ilmenite-type MnNiO3, +1.5% [1-100] uniaxial strain / PET-OMat-S (machine-learned potential) (remark: not the ground state) / E_strained − E_unstrained: 1.615 meV per atom / σ (uniaxial, tension positive): 3.510 GPa
TiGeN2O (#9), sheared by +1.5% between the [001] and [100] axes / CHGNet 0.3.0+D3(BJ) (machine-learned potential) / E_strained − E_unstrained: 0.166 meV per atom / σ_shear: 0.219 GPa
RuCo2NiSi8 (R3m), -1% uniaxial strain along [0001] / GFN1-xTB (tight binding) / E_strained − E_unstrained: 0.369 meV per atom / σ (uniaxial, tension positive): -0.885 GPa
YSc4GaN6 (#65), biaxially strained by -0.8% in the (010) plane / DFT (PBEsol) / E_strained − E_unstrained: 1.939 meV per atom / average of the two in-plane principal stresses (tension taken as positive): -3.419 GPa
gray antimony (Sb), biaxially strained by +0.5% in the (0001) plane / PET-MAD-S 1.6 (machine-learned potential) / E_strained − E_unstrained: 0.361 meV per atom / average of the two in-plane principal stresses (tension taken as positive): 0.377 GPa
TaNbC2 (#166), -2.25% [1-100] uniaxial strain, lateral dimensions fixed / PET-OMAD-S (machine-learned potential) / E_strained − E_unstrained: 8.603 meV per atom / σ (uniaxial, tension positive): -11.38 GPa
ZnMn2Se4 (#227), biaxially strained by +2.4% in the (001) plane / MACE-MPA-0 (machine-learned potential) / E_strained − E_unstrained: 3.933 meV per atom / average of the two in-plane principal stresses (tension taken as positive): 1.185 GPa
Na6AsPS4Se4 (#1), biaxially strained by -1% in the (001) plane / PET-OMAD-S+D3(BJ) (machine-learned potential) / E_strained − E_unstrained: 0.678 meV per atom / average of the two in-plane principal stresses (tension taken as positive): -0.542 GPa